Simulation summary

Within mTASK, Zn4MgSe5 in I-4 is found to have a mean electron mass of 0.20 electron masses. Within r2SCAN, Ag3Ti in P63/mmc is found to have a calculated band gap of 0.0 eV. MgZn3STe2Se in Pmm2 was studied in PBEsol, where its mean electron mass equals 0.13 electron masses. Within r2SCAN, ZnHgCd2Te4 in P-4m2 is found to have a mean electron mass of 0.06 electron masses. Au2SrO2 in I41/amd was studied in BEEF-vdW (remark: without LO-TO splitting), where its top optical phonon equals 511 cm⁻¹. Within LDA, In2SeBr6 in I4/m is found to have a bulk modulus of 27 GPa. InLu7O12 in Pm was studied in r2SCAN0, where its calculated band gap equals 5.1 eV. Ti2CO in R3m was studied in PBEsol, where its energy of formation equals -1.8 eV per atom. YRbS2 in R-3m (keeping the CsYS2 lattice) was studied in PBEsol (remark: without LO-TO splitting), where its top optical phonon equals 257 cm⁻¹. SnLa3C in Imm2 (keeping the La3SnO lattice) was studied in HSE06, where its calculated band gap equals 0.0 eV. Within r2SCAN, AuAsTe4 in C2/m (pressure: 4.5 GPa) is found to have a longest distance from Te to its first shell of neighbours of 3.202 Å and a change in volume of -5.824 %. Within r2SCAN, Fr2AsCl5 in I4mm (remark: doubtful: two programs disagree under PBEsol) is found to have a birefringence (extraordinary less ordinary index) of -0.121. Ca2Sr2BaTe5 in C2/m was studied in B1WC (remark: doubtful: it includes the strain energy of another functional's geometry), where its energy of mixing from BaCa4Te5 and BaSr4Te5 in the C2/m structure equals 6.412 meV/atom. ZnWNbTa in I4/mmm was studied in HSE06, where its longitudinal speed of sound in a polycrystal equals 4.965 km/s, its transverse speed of sound in a polycrystal equals 2.706 km/s and its elastic Debye temperature equals 353.2 K. SnInMg6 in P4/mmm was studied in rMS-RPBEl, where its volume equals 23 Å³ per atom. Os2S5 in C2/m was studied in HSE06, where its volume equals 20 Å³ per atom. Within r2SCAN, ReWTa4 in P4/mmm is found to have a volume of 17 Å³ per atom. RbNa4CuO2Se in P4/mmm (on the lattice of KNa4CuO2Se) was studied in r2SCAN+D3(BJ), where its static permittivity equals 7. tantalum hemicarbide in Fd-3m was studied in PBEsol, where its density of states within about 0.4 eV of the Fermi level equals 0.657 states/eV per atom. Cd5ZnMgTe7 in Cm was studied in PBEsol, where its hole mass (harmonic mean over directions) equals 0.199 m_e, its shear modulus (Hill average) equals 14.70 GPa, its Young's modulus (Hill average) equals 39.43 GPa, its highest zone-centre vibration of the computed cell equals 253.0 cm⁻¹, its energy of mixing from Mg2Cd5Te7 and Zn2Cd5Te7 in the Imm2 structure equals 1.146 meV/atom and its Poisson's ratio (Hill average) equals 0.341. Zr2HfSiO8 in P-42m was studied in PBEsol, where its lowest optical phonon at the zone centre (negative if imaginary) equals 105.4 cm⁻¹, its mean electronic relative permittivity equals 5.001, its long-wavelength refractive index (mean over directions) equals 2.236 and its birefringence (extraordinary less ordinary index) equals -0.009. Within HSE06, CuCo3NbTa in R3m (under biaxial strain of +3% in the (0001) plane) is found to have a density of states within about 0.2 eV of the Fermi level of 0.393 states/eV per atom, an energy relative to the unstrained cell of 27.33 meV/atom and a mean in-plane stress, positive in tension of 11.04 GPa. Hg3ZnSe4 in I-42m was studied in PET-MAD-S 1.6+D3(BJ) (machine-learned potential) (remark: without LO-TO splitting), where its top optical phonon equals 205 cm⁻¹. Within SOGGA, FeSeS in Pmn21 (remark: doubtful) is found to have a mean electronic relative permittivity of 22.80 and a long-wavelength refractive index (mean over directions) of 4.775.